First-principles data

compound, system, method, remark, "ω_harm (64-site cell, 1 k-point) [cm⁻¹]"
diamond-cubic germanium, "Sn–H defect pair (Sn_Ge–H_i), at the measured lattice, charge -1, C3v symmetry, local vibrational mode: the highest of 2, mainly a stretch of Ge-H", DFT (PBEsol), the cell may be too small, 1338